Calculated properties

Calculations on PbLaPaO₂ in I4mm, No. 107 with DFT (r2SCAN) yield a permittivity at 633 nm (ε1) of 6.6 and a permittivity at 633 nm (ε2) of 9.8.
Calculations on CsNaTiSe3 in Cmcm with r2SCAN+rVV10 yield an electrons per atom (filled shells, Cs 5p) of 6.0, a band centre from the valence band top (filled shells, Cs 5p) of -7.93 eV, an electrons per atom (filled shells, Ti 3d) of 2.6, a band centre from the valence band top (filled shells, Ti 3d) of -2.03 eV, an electrons per atom (filled shells, Se 4p) of 4.9 and a band centre from the valence band top (filled shells, Se 4p) of -1.75 eV.
With DFT (r2SCAN), we obtain for YbNi₂ in Fd3̄m, No. 227 a magnetisation of 0.17 T and a spin polarisation at Fermi level of -70 %.
With DFT (r2SCAN), we obtain for Ce₃Pm₄YN₈ in R3̄m, No. 166 a resistivity times mean free path along worst axis of 40.7 ×10⁻¹⁶ Ω m².
With DFT (r2SCAN), we obtain for ScNi₂In in P6₃/mmc, No. 194 a permittivity at 633 nm (ε1) of -3.6 and a permittivity at 633 nm (ε2) of 11.
With r2SCAN+rVV10, we obtain for Y₄Te₂SeS₄ in C2/m, No. 12 an electron density of states mass of 1.3 m_e, an effective density of conduction states at 300 K of 3.8e+19 per cm³, a distance to the next conduction band of 0.54 eV, a hole mass of 0.84 m_e, a hole density of states mass of 1.4 m_e and an effective density of valence states at 300 K of 4.1e+19 per cm³.
Calculations on Sr2CuO2Br2 in I4/mmm with r2SCAN+rVV10 yield a shear modulus of 32.2 GPa, a Young's modulus of 77.9 GPa, a Poisson ratio of 0.21, a density of 5.26 g/cm³, a hydrostatic bulk modulus of 30.1 GPa and a universal anisotropy index of 3.0.
With DFT (r2SCAN), we obtain for RaLa₃Sc₄O₁₁(OH) in Pm, No. 6 a field gradient Vzz (Ra) of -13.2 ×10²¹ V/m², a field gradient's asymmetry (Ra) of 0.22, a field gradient Vzz (H) of 3.79 ×10²¹ V/m², a field gradient's asymmetry (H) of 0.04, a quadrupole coupling size (H) of 0.262 MHz and a highest NQR line (H) of 0.199 MHz.
With DFT (r2SCAN), we obtain for MgSiO₃ orthopyroxene a hole mass (along a) of 2.9 m_e, a hole mass (along c) of 18 m_e and a hole mass (along b) of 20 m_e.
Calculations on CaPtSi in P2₁3, No. 198 with DFT (r2SCAN) yield a volume of 21.3 Å³ per atom.
With DFT (r2SCAN), we obtain for SrMg₂H₆ in P4/mmm, No. 123 a r2SCAN gap without the coupling of 3.27 eV.
With r2SCAN shifted to the HSE06 gap, we obtain for Cs₂S₂O₈ in P2₁/c, No. 14 an onset of direct absorption at 1 per μm of 6.31 eV, a computed onset above band gap of 0.04 eV, an onset of direct absorption at 10 per μm of 7.35 eV, a direct absorption at 589 nm of 0.00 per μm and an efficiency of an ideal solar cell 0.5 μm thick by direct absorption of 0.0 %.